hcp Hf twin boundary with twin plane (21-34) by r2SCAN (remark: this method missed its lab check) => grain boundary energy 0.978 J/m², excess volume per area 0.16 Å